First-principles data

hydroxylated monoclinic ZrO2(-111), with 4.5 bridging OH per nm², reaction O-H* + hexyne → O-(hexyne·H)* (hexyne = 3-hexyne), 1.33 nm² cell, gas at 10 Pa | transition-state theory on r²SCAN+rVV10 (remark: this method missed its lab check on sticking probabilities; a lower path may exist) | activation energy for reaction out of the adsorbed state from the Arrhenius equation at 250 °C 1.10 eV | lg(A/s⁻¹) for the forward reaction of the adsorbed reactant, T = 250 °C 11.9 | common logarithm of the forward reaction rate coefficient (per second, from the adsorbed state) at 250 °C 1.3 | log10(k_−1/s⁻¹) for the reverse step at 250 °C -0.5 | log10(forward TOF / s⁻¹) at 250 °C, without the back reaction -4.5
reaction Ni(cyclo[C(CHCH3)CHCHCHCH])(EtCp)* → Ni(EtCp)* + cyclo[C(CHCH3)CHCHCHCH]* on Si-terminated NiSi2(111) | RPBE//rev-vdW-DF2 | activation energy from the adsorbed reactant 0.20 eV
Ru interstitial in a-MgSiO3, charge state 0, ground-state site in each structural model, averaged over models | DD-PBE0 on r²SCAN geometries (remark: not checked against measurements; a learned potential made the glass; the glass settled further in some cells) | solution energy relative to an isolated Ru atom -1.14 eV
single Cu adatom on a pseudomorphic Pd monolayer on Cu(111) | RPBE (remark: the same calculation in r2SCAN+rVV10 missed its lab check on metal adatoms; the adatom is metastable, as it's lower once it enters or rearranges the surface; the adatom is partly embedded, or the surface buckles under it; the added element's arrangement is assumed) | Ead, free-atom reference (negative for exothermic adsorption) -2.125 eV
gas-phase dissociation YH(NHMe)2 → Y(NHMe)2 + H | CCSD(T)//ωB97X-D3(BJ) (remark: not checked against measurements) | dissociation energy at 0 K 3.01 eV
CsCl-type SrCd, r²SCAN geometry | r²SCAN+SOC + Boltzmann transport with a constant mean free path (remark: the same calculation in r2SCAN missed its lab check) | 295 K Hall concentration (unsigned, from the mean Hall coefficient) 9.51 ×10²² cm⁻³ | Hall mobility μH at 295 K per nanometer of mean free path 0.465 cm²/(V s)
gaseous SiPhF2, name: difluoro(phenyl)silicon | binary-encounter-Bethe (BEB) theory on Hartree-Fock orbitals with an ωB97M-V threshold (remark: not checked against measurements) | total electron-impact ionization cross section at 10 eV 0.201 Å² | total electron-impact ionization cross section at 12 eV 0.921 Å² | total electron-impact ionization cross section at 15 eV 2.18 Å² | total electron-impact ionization cross section at 20 eV 4.93 Å² | total electron-impact ionization cross section at 30 eV 9.93 Å² | total electron-impact ionization cross section at 50 eV 14.5 Å²
amorphous-phase InGaZnO4, Ga atom (neighbours O at 1.86, 1.88, 1.95, 2.01 and 2.02 Å; nearest metal Zn at 2.79 Å; 2.38 Å from the defect) at an O vacancy (charge +2; the missing O was bonded to 1 In, 2 Ga and 1 Zn; nearest metals In at 2.3 Å, Zn at 2.3 Å, Ga at 2.4 Å, Ga at 2.7 Å and Ga at 2.9 Å) | r2SCAN (remark: not checked against measurements; a learned potential made the glass; includes a lasting rearrangement of the glass; without the cell's charged background, about 0.2 eV higher per unit of positive charge; with the core hole its sign may differ) | initial-state gallium 1s core-electron binding energy minus its mean value in the film without defects -0.11 eV | initial-state Ga 1s core-level shift (CLS) from the same atom's binding energy in the pristine structure 0.35 eV
amorphous multicomponent oxide with In, Ga and Zn cations in a mole ratio of 3:1:2, O atom (bonded to 2 Ga and 1 Zn; to 1 In and 2 Ga without the defect; 2.97 Å from the defect) at an O vacancy holding two H (charge +2; as one H on metal and a hydroxyl; the missing O was bonded to 1 In, 1 Ga and 2 Zn; nearest metals Zn at 1.7 Å, Ga at 2.0 Å, Zn at 2.1 Å, In at 3.0 Å and Ga at 3.4 Å) | r2SCAN (remark: not checked against measurements; a learned potential made the glass; includes a lasting rearrangement of the glass; without the cell's charged background, about 0.2 eV higher per unit of positive charge; with the core hole its sign may differ) | initial-state oxygen 1s core-electron binding energy minus its mean value in the film without defects 0.45 eV | initial-state O 1s core-level shift (CLS) from the same atom's binding energy in the pristine structure -0.02 eV
a-Al2O3 with a surface OH coverage of 7.2 per nm², reaction O-H* + Mo(NtBu)2(NMe2)2 → O-Mo(NtBu)2(NMe2)* + HNMe2 (Mo(NtBu)2(NMe2)2 = bis(tert-butylimido)bis(dimethylamido)molybdenum) at a full inhibitor layer of (dimethylamino)trimethylsilane (bound by SiMe3(NMe2) + H* → SiC3H9* + C2H7N; 2.7 per nm²), less one molecule per cell,, 1.11 nm² supercell | rev-vdW-DF2//r²SCAN+rVV10 (remark: not checked against measurements; crowded by its periodic images; from a constrained structure, not a true saddle; one patch of a glass that a learned potential made; the slab has a lower form; the true top may be higher) | reaction barrier from the adsorbed state 1.03 eV
interstitial C at the asymmetric 35.4° grain boundary (1 -4 1)/(-11 -4 5) (Σ27) in fcc Rh, site ranked 41 of 129 from the most stable by a learned potential, 1.09 solute atoms per nm² | r2SCAN (remark: not checked against measurements) | E_seg relative to the most stable site in bulk Rh (negative if bound) -0.49 eV
amorphous multicomponent oxide with In, Ga and Zn cations in a mole ratio of 1:3:2, O atom (bonded to 3 Ga; 2.84 Å from the defect) at an O vacancy holding one H (charge +1; as H on metal; the missing O was bonded to 1 In, 1 Ga and 2 Zn; nearest metals Ga at 1.7 Å, Zn at 2.1 Å, Zn at 2.3 Å, In at 2.8 Å and Ga at 3.5 Å) | HSE06 on r²SCAN geometries (remark: such values missed their lab check; a learned potential made the glass) | ¹⁷O NMR quadrupolar coupling parameter C_Q 6.39 MHz